1. Hg₂GeF₆ [R3m]: r²SCAN, static, by perturbation theory static SHG d_max (parallel polarizations) 7.94 pm/V, static powder d_eff 3.5018 pm/V
2. Ba₂Si₅N₈ [Pmn2₁]: r²SCAN, static, by perturbation theory static SHG d_max (parallel polarizations) 2.77 pm/V, static powder d_eff 1.931 pm/V
3. orthorhombic Sm(CO₃)(OH) [P2₁2₁2₁]: r²SCAN, static, by perturbation theory static SHG d_max (parallel polarizations) 0.21 pm/V, static powder d_eff 0.15 pm/V
4. Nb₃InO₉ [P2₁]: r²SCAN, static, by perturbation theory static SHG d_max (parallel polarizations) 5.13 pm/V, static powder d_eff 3.019 pm/V
5. I-copper tungsten selenide: r²SCAN, static, by perturbation theory static SHG d_max (parallel polarizations) 53.08 pm/V, static powder d_eff 38.85 pm/V
6. BiErCl₆ [Amm2]: r²SCAN, static, by perturbation theory static SHG d_max (parallel polarizations) 2.74 pm/V, static powder d_eff 1.54 pm/V
7. Au2(SeO3)2(SeO4) [Cmc21]: r²SCAN, static, by perturbation theory static SHG d_max (parallel polarizations) 3.44 pm/V, static powder d_eff 2.72 pm/V
8. Ga₃SiCN₃ [Pm]: r²SCAN, static, by perturbation theory static SHG d_max (parallel polarizations) 6.34 pm/V, static powder d_eff 4.202 pm/V
9. RbNa2ScCl6 [C2]: r²SCAN, static, by perturbation theory static SHG d_max (parallel polarizations) 0.13 pm/V, static powder d_eff 0.08 pm/V
10. Nb₂O₁₄S₃ [Pna2₁]: r²SCAN, static, by perturbation theory static SHG d_max (parallel polarizations) 2.32 pm/V, static powder d_eff 1.297 pm/V
11. huntite-type SmAl₃B₄O₁₂: r²SCAN, static, by perturbation theory static SHG d_max (parallel polarizations) 1.96 pm/V, static powder d_eff 1.35 pm/V
12. silicon disulfide [P2₁/c]: the static χ⁽²⁾, static, by perturbation theory static SHG d_max (parallel polarizations) 0.00 pm/V, static powder d_eff 0.00 pm/V
13. Sn₄SiS₆ [Cc]: r²SCAN, static, by perturbation theory static SHG d_max (parallel polarizations) 51.48 pm/V, static powder d_eff 27.51 pm/V
14. SnZn₂Se₄ [I-42m]: r²SCAN, static, by perturbation theory static SHG d_max (parallel polarizations) 60.39 pm/V, static powder d_eff 44.20 pm/V
15. LaSiO₃F [P-62c]: r²SCAN, static, by perturbation theory static SHG d_max (parallel polarizations) 1.22 pm/V, static powder d_eff 0.843 pm/V
16. Li2In2GeS6 [Cc]: r²SCAN, static, by perturbation theory static SHG d_max (parallel polarizations) 8.67 pm/V, static powder d_eff 4.71 pm/V
17. samarium calcium oxyborate [Cm]: r²SCAN, static, by perturbation theory static SHG d_max (parallel polarizations) 2.28 pm/V, static powder d_eff 1.54 pm/V
18. BaRbBr₃ [R3c]: r²SCAN, static, by perturbation theory static SHG d_max (parallel polarizations) 1.04 pm/V, static powder d_eff 0.58 pm/V
19. AlHg₂AgS₄ [I-42m]: r²SCAN, static, by perturbation theory static SHG d_max (parallel polarizations) 40.39 pm/V, static powder d_eff 29.57 pm/V
20. samarium metaphosphate [C222₁]: r²SCAN, static, by perturbation theory static SHG d_max (parallel polarizations) 0.40 pm/V, static powder d_eff 0.29 pm/V